| compound | space group | theory | remark | electron effective mass m* [m₀] |
|---|---|---|---|---|
| Cd4Be2STe5 | P3m1 | DFT (r2SCAN) | - | 0.17 |
| Cs2Sr2PBi | P4mm | DFT (r2SCAN) | - | 0.22 |
| Cu3ScIn2O6 | C2/m | DFT (LDA) | - | 0.63 |
| Na8SeS3 | Pm-3m, #221 | mBJ | - | 0.43 |
| ZnSiN2 | R3m, #160 | LMBJ | - | 0.30 |
| CdK2Cl2Br2 | I4/mmm, #139 | DFT (r2SCAN) | - | 0.47 |
| W3S5Se | P3m1 | optPBE-vdW | - | 0.47 |
| SrCaCdI6 | P312 | mBEEF | doubtful | 0.60 |